We ran collision-limit rate theory on CCSD(T)//ωB97X-D3(BJ) on the gas-phase abstraction Al(C2H5)3 + Br → Al(CH3CH)(C2H5)2 + HBr (remark: this method's rates of abstraction were about tenfold off measurements; no saddle was found, and the real rate may be far lower; the pair may be trapped as a complex) and found that its base-10 logarithm of an upper limit to the limiting high-pressure rate constant k∞ in cm³ molecule⁻¹ s⁻¹ at 100 °C is -10.6, its base-10 logarithm of an upper limit to the limiting high-pressure rate constant k∞ in cm³ molecule⁻¹ s⁻¹ at 200 °C is -10.0, its base-10 logarithm of an upper limit to the limiting high-pressure rate constant k∞ in cm³ molecule⁻¹ s⁻¹ at 300 °C is -9.7 and its base-10 logarithm of an upper limit to the limiting high-pressure rate constant k∞ in cm³ molecule⁻¹ s⁻¹ at 400 °C is -9.6. We ran collision-limit rate theory on r2SCAN-D4//ωB97X-D3(BJ) on the protonolysis reaction Ti(NH₂)₃Cl(g) + NH₃(g) → Ti(NH₂)₄(g) + HCl(g) (remark: the same calculation in ωB97M-V missed its lab check on rates; no saddle was found, and the real rate may be far lower) and found that its base-10 logarithm of an upper limit to the limiting high-pressure rate constant k∞ in cm³ molecule⁻¹ s⁻¹ at 100 °C is -24.2, its base-10 logarithm of an upper limit to the limiting high-pressure rate constant k∞ in cm³ molecule⁻¹ s⁻¹ at 200 °C is -20.9, its base-10 logarithm of an upper limit to the limiting high-pressure rate constant k∞ in cm³ molecule⁻¹ s⁻¹ at 300 °C is -18.7 and its base-10 logarithm of an upper limit to the limiting high-pressure rate constant k∞ in cm³ molecule⁻¹ s⁻¹ at 400 °C is -17.2. We ran collision-limit rate theory on PBE0-D3(BJ)//ωB97X-D3(BJ) on the gas-phase ligand exchange Rh(hfac)(CO)2 + SiH3N(CH3)2 → Rh(N(CH3)2)(CO)2 + SiH3OC(CF3)(CHC(CF3)(O)) (hfac: hexafluoroacetylacetonate) (remark: not checked against measurements; no saddle was found, and the real rate may be far lower) and found that its base-10 logarithm of an upper limit to the limiting high-pressure rate constant k∞ in cm³ molecule⁻¹ s⁻¹ at 100 °C is -28.4, its base-10 logarithm of an upper limit to the limiting high-pressure rate constant k∞ in cm³ molecule⁻¹ s⁻¹ at 200 °C is -24.1, its base-10 logarithm of an upper limit to the limiting high-pressure rate constant k∞ in cm³ molecule⁻¹ s⁻¹ at 300 °C is -21.4 and its base-10 logarithm of an upper limit to the limiting high-pressure rate constant k∞ in cm³ molecule⁻¹ s⁻¹ at 400 °C is -19.4. When the exchange reaction TiH₂F₂(g) + BH₃(g) → TiH₃F(g) + BH₂F(g) is calculated with collision-limit rate theory on r2SCAN-D4//ωB97X-D3(BJ) (remark: not checked against measurements; no saddle was found, and the real rate may be far lower; the pair may be trapped as a complex), the base-10 logarithm of an upper limit to the limiting high-pressure rate constant k∞ in cm³ molecule⁻¹ s⁻¹ at 100 °C is -21.8, the base-10 logarithm of an upper limit to the limiting high-pressure rate constant k∞ in cm³ molecule⁻¹ s⁻¹ at 200 °C is -19.0, the base-10 logarithm of an upper limit to the limiting high-pressure rate constant k∞ in cm³ molecule⁻¹ s⁻¹ at 300 °C is -17.2 and the base-10 logarithm of an upper limit to the limiting high-pressure rate constant k∞ in cm³ molecule⁻¹ s⁻¹ at 400 °C is -15.9. When PtCl₂(CO)₂ + Al(N(CH₃)₂)3 → Pt(N(CH₃)₂)Cl(CO)₂ + Al(N(CH₃)₂)2Cl (ligand exchange, gas phase) is calculated with collision-limit rate theory on PBE0-D3(BJ)//ωB97X-D3(BJ) (remark: not checked against measurements; no saddle was found, and the real rate may be far lower; one step's saddle wasn't found in DFT; the pair may be trapped as a complex), the base-10 logarithm of an upper limit to the limiting high-pressure rate constant k∞ in cm³ molecule⁻¹ s⁻¹ at 100 °C is -9.7, the base-10 logarithm of an upper limit to the limiting high-pressure rate constant k∞ in cm³ molecule⁻¹ s⁻¹ at 200 °C is -9.7, the base-10 logarithm of an upper limit to the limiting high-pressure rate constant k∞ in cm³ molecule⁻¹ s⁻¹ at 300 °C is -9.7 and the base-10 logarithm of an upper limit to the limiting high-pressure rate constant k∞ in cm³ molecule⁻¹ s⁻¹ at 400 °C is -9.6. When the gas-phase ligand exchange MoH(O)2Cl + BH3 → MoH2(O)2 + BH2Cl is calculated with collision-limit rate theory on r2SCAN-D4//ωB97X-D3(BJ) (remark: not checked against measurements; no saddle was found, and the real rate may be far lower; the pair may be trapped as a complex), the base-10 logarithm of an upper limit to the limiting high-pressure rate constant k∞ in cm³ molecule⁻¹ s⁻¹ at 100 °C is -17.0, the base-10 logarithm of an upper limit to the limiting high-pressure rate constant k∞ in cm³ molecule⁻¹ s⁻¹ at 200 °C is -15.3, the base-10 logarithm of an upper limit to the limiting high-pressure rate constant k∞ in cm³ molecule⁻¹ s⁻¹ at 300 °C is -14.2 and the base-10 logarithm of an upper limit to the limiting high-pressure rate constant k∞ in cm³ molecule⁻¹ s⁻¹ at 400 °C is -13.4. We ran collision-limit rate theory on PBE0-D3(BJ)//ωB97X-D3(BJ) on the gas-phase ligand exchange TiH2Br2 + BH3 → TiH3Br + BH2Br (remark: not checked against measurements; no saddle was found, and the real rate may be far lower; the pair may be trapped as a complex) and found that its base-10 logarithm of an upper limit to the limiting high-pressure rate constant k∞ in cm³ molecule⁻¹ s⁻¹ at 100 °C is -25.3, its base-10 logarithm of an upper limit to the limiting high-pressure rate constant k∞ in cm³ molecule⁻¹ s⁻¹ at 200 °C is -21.8, its base-10 logarithm of an upper limit to the limiting high-pressure rate constant k∞ in cm³ molecule⁻¹ s⁻¹ at 300 °C is -19.4 and its base-10 logarithm of an upper limit to the limiting high-pressure rate constant k∞ in cm³ molecule⁻¹ s⁻¹ at 400 °C is -17.8. When the protonolysis reaction GaF₃(g) + CH₃CH₂OH(g) → Ga(CH₃CH₂O)F₂(g) + HF(g) is calculated with collision-limit rate theory on ωB97M-V//ωB97X-D3(BJ) (remark: this method missed its lab check on rates; no saddle was found, and the real rate may be far lower; the pair may be trapped as a complex), the base-10 logarithm of an upper limit to the limiting high-pressure rate constant k∞ in cm³ molecule⁻¹ s⁻¹ at 100 °C is -12.0, the base-10 logarithm of an upper limit to the limiting high-pressure rate constant k∞ in cm³ molecule⁻¹ s⁻¹ at 200 °C is -11.6, the base-10 logarithm of an upper limit to the limiting high-pressure rate constant k∞ in cm³ molecule⁻¹ s⁻¹ at 300 °C is -11.3 and the base-10 logarithm of an upper limit to the limiting high-pressure rate constant k∞ in cm³ molecule⁻¹ s⁻¹ at 400 °C is -11.1. When the homogeneous gas reaction ReCl₅ + SiCl₂ → Re(SiCl₃)Cl₄ (bond insertion) is calculated with collision theory for hard spheres 5 Å across (remark: not checked against measurements; no saddle was found, and the real rate may be far lower; may be far slower at low pressure; a second search found a slower path, over a saddle), the base-10 logarithm of an upper limit to the limiting high-pressure rate constant k∞ in cm³ molecule⁻¹ s⁻¹ at 100 °C is -9.6, the base-10 logarithm of an upper limit to the limiting high-pressure rate constant k∞ in cm³ molecule⁻¹ s⁻¹ at 200 °C is -9.6, the base-10 logarithm of an upper limit to the limiting high-pressure rate constant k∞ in cm³ molecule⁻¹ s⁻¹ at 300 °C is -9.5 and the base-10 logarithm of an upper limit to the limiting high-pressure rate constant k∞ in cm³ molecule⁻¹ s⁻¹ at 400 °C is -9.5. When the protonolysis reaction IrCl(CO)₃ + CH₃CH(CH₃)OH → Ir(CH₃CH(CH₃)O)(CO)₃ + HCl in the gas phase is calculated with collision-limit rate theory on ωB97M-V//ωB97X-D3(BJ) (remark: this method missed its lab check on rates; no saddle was found, and the real rate may be far lower), the base-10 logarithm of an upper limit to the limiting high-pressure rate constant k∞ in cm³ molecule⁻¹ s⁻¹ at 100 °C is -23.3, the base-10 logarithm of an upper limit to the limiting high-pressure rate constant k∞ in cm³ molecule⁻¹ s⁻¹ at 200 °C is -20.7, the base-10 logarithm of an upper limit to the limiting high-pressure rate constant k∞ in cm³ molecule⁻¹ s⁻¹ at 300 °C is -19.0 and the base-10 logarithm of an upper limit to the limiting high-pressure rate constant k∞ in cm³ molecule⁻¹ s⁻¹ at 400 °C is -17.8. When the gas-phase ligand exchange TiH2CpCl + SiH4 → TiH3Cp + SiH3Cl is calculated with collision-limit rate theory on ωB97M-V//ωB97X-D3(BJ) (remark: not checked against measurements; no saddle was found, and the real rate may be far lower; one step's saddle wasn't found in DFT), the base-10 logarithm of an upper limit to the limiting high-pressure rate constant k∞ in cm³ molecule⁻¹ s⁻¹ at 100 °C is -25.8, the base-10 logarithm of an upper limit to the limiting high-pressure rate constant k∞ in cm³ molecule⁻¹ s⁻¹ at 200 °C is -22.0, the base-10 logarithm of an upper limit to the limiting high-pressure rate constant k∞ in cm³ molecule⁻¹ s⁻¹ at 300 °C is -19.5 and the base-10 logarithm of an upper limit to the limiting high-pressure rate constant k∞ in cm³ molecule⁻¹ s⁻¹ at 400 °C is -17.8. When the exchange reaction Ga(CH₃)F₂(g) + Al(CH₃)₃(g) → Ga(CH₃)₂F(g) + Al(CH₃)₂F(g) is calculated with collision theory for hard spheres 5 Å across (remark: not checked against measurements; no saddle was found, and the real rate may be far lower; the pair may be trapped as a complex), the base-10 logarithm of an upper limit to the limiting high-pressure rate constant k∞ in cm³ molecule⁻¹ s⁻¹ at 100 °C is -9.5, the base-10 logarithm of an upper limit to the limiting high-pressure rate constant k∞ in cm³ molecule⁻¹ s⁻¹ at 200 °C is -9.4, the base-10 logarithm of an upper limit to the limiting high-pressure rate constant k∞ in cm³ molecule⁻¹ s⁻¹ at 300 °C is -9.4 and the base-10 logarithm of an upper limit to the limiting high-pressure rate constant k∞ in cm³ molecule⁻¹ s⁻¹ at 400 °C is -9.4. When the gas-phase ligand exchange Hf(CH3O)4 + GeH4 → HfH(CH3O)3 + GeH3OCH3 is calculated with collision-limit rate theory on CCSD(T)//ωB97X-D3(BJ) (remark: not checked against measurements; no saddle was found, and the real rate may be far lower), the base-10 logarithm of an upper limit to the limiting high-pressure rate constant k∞ in cm³ molecule⁻¹ s⁻¹ at 100 °C is -27.9, the base-10 logarithm of an upper limit to the limiting high-pressure rate constant k∞ in cm³ molecule⁻¹ s⁻¹ at 200 °C is -23.4, the base-10 logarithm of an upper limit to the limiting high-pressure rate constant k∞ in cm³ molecule⁻¹ s⁻¹ at 300 °C is -20.5 and the base-10 logarithm of an upper limit to the limiting high-pressure rate constant k∞ in cm³ molecule⁻¹ s⁻¹ at 400 °C is -18.4. We ran collision-limit rate theory on CCSD(T)//ωB97X-D3(BJ) on NiCl₂(g) + (CH₃)₂NNH₂(g) → Ni(CH₃N(CH₃)NH)Cl(g) + HCl(g) (remark: the same calculation in ωB97M-V missed its lab check on rates; no saddle was found, and the real rate may be far lower; a large T1 diagnostic; a ground state's spin is unsure; the pair may be trapped as a complex) and found that its base-10 logarithm of an upper limit to the limiting high-pressure rate constant k∞ in cm³ molecule⁻¹ s⁻¹ at 100 °C is -13.5, its base-10 logarithm of an upper limit to the limiting high-pressure rate constant k∞ in cm³ molecule⁻¹ s⁻¹ at 200 °C is -12.6, its base-10 logarithm of an upper limit to the limiting high-pressure rate constant k∞ in cm³ molecule⁻¹ s⁻¹ at 300 °C is -12.0 and its base-10 logarithm of an upper limit to the limiting high-pressure rate constant k∞ in cm³ molecule⁻¹ s⁻¹ at 400 °C is -11.5. We ran collision-limit rate theory on CCSD(T)//ωB97X-D3(BJ) on the protonolysis reaction WO(NH₂)F₃(g) + NH₃(g) → WO(NH₂)₂F₂(g) + HF(g) (remark: the same calculation in ωB97M-V missed its lab check on rates; no saddle was found, and the real rate may be far lower) and found that its base-10 logarithm of an upper limit to the limiting high-pressure rate constant k∞ in cm³ molecule⁻¹ s⁻¹ at 100 °C is -14.2, its base-10 logarithm of an upper limit to the limiting high-pressure rate constant k∞ in cm³ molecule⁻¹ s⁻¹ at 200 °C is -13.3, its base-10 logarithm of an upper limit to the limiting high-pressure rate constant k∞ in cm³ molecule⁻¹ s⁻¹ at 300 °C is -12.6 and its base-10 logarithm of an upper limit to the limiting high-pressure rate constant k∞ in cm³ molecule⁻¹ s⁻¹ at 400 °C is -12.1. We ran collision-limit rate theory on CCSD(T)//ωB97X-D3(BJ) on the exchange reaction HfH₂F₂(g) + BH₃(g) → HfH₃F(g) + BH₂F(g) (remark: not checked against measurements; no saddle was found, and the real rate may be far lower; the pair may be trapped as a complex) and found that its base-10 logarithm of an upper limit to the limiting high-pressure rate constant k∞ in cm³ molecule⁻¹ s⁻¹ at 100 °C is -22.7, its base-10 logarithm of an upper limit to the limiting high-pressure rate constant k∞ in cm³ molecule⁻¹ s⁻¹ at 200 °C is -19.7, its base-10 logarithm of an upper limit to the limiting high-pressure rate constant k∞ in cm³ molecule⁻¹ s⁻¹ at 300 °C is -17.8 and its base-10 logarithm of an upper limit to the limiting high-pressure rate constant k∞ in cm³ molecule⁻¹ s⁻¹ at 400 °C is -16.5. We ran collision-limit rate theory on CCSD(T)//ωB97X-D3(BJ) on the protonolysis reaction NiClF(g) + HF(g) → NiF₂(g) + HCl(g) (remark: the same calculation in ωB97M-V missed its lab check on rates; no saddle was found, and the real rate may be far lower) and found that its base-10 logarithm of an upper limit to the limiting high-pressure rate constant k∞ in cm³ molecule⁻¹ s⁻¹ at 100 °C is -16.0, its base-10 logarithm of an upper limit to the limiting high-pressure rate constant k∞ in cm³ molecule⁻¹ s⁻¹ at 200 °C is -14.6, its base-10 logarithm of an upper limit to the limiting high-pressure rate constant k∞ in cm³ molecule⁻¹ s⁻¹ at 300 °C is -13.6 and its base-10 logarithm of an upper limit to the limiting high-pressure rate constant k∞ in cm³ molecule⁻¹ s⁻¹ at 400 °C is -13.0.